Calculated properties

compound & symmetry & system & method & remark & interstitial I–vacancy binding energy without zero-point correction (positive = attractive) [eV] & vacancy trap binding energy for the iodine interstitial (attraction positive, r2SCAN ZPVE included) [eV] \\
\hline
titanium disilicide (TiSi$_2$) & Cmcm & I bound to the Si vacancy, lowest-energy Si site, I coordinated by 4 Ti and 8 Si & RPBE on rescaled r2SCAN geometries & not checked against measurements; the lowest interstitial has a host atom off its site, which may take a high barrier to reach; the small cell strains the interstitial, raising its energy; includes the vacancy's move to another kind of site & 4.88 & 4.88 \\